First-principles data

Crystal & Space group & Case & Theory & Result \\
\hline
GeHf2O6 & No. 21 & ε_biax = +1% in the (100) plane & PBE & maximum distance from Ge to its first-shell neighbors 1.760 angstrom; strain perpendicular to the (100) plane -1.373 % \\
MgCdSSe & No. 156 & uniaxially strained by +2.4% along [11-20] & PBEsol & hole effective mass (harmonic mean over directions) 0.471 m_0; ΔE vs. the undeformed cell 1.900 meV atom⁻¹; uniaxial normal stress (compression negative) 1.038 GPa \\